{"compound": "GaAlIn4N6", "space_group": "#7", "system": "(2,2) superlattice", "method": "PBE+D3", "remark": "doubtful: the gap is so narrow that the bands may be inverted", "electron effective mass m* [m_0]": 0.04}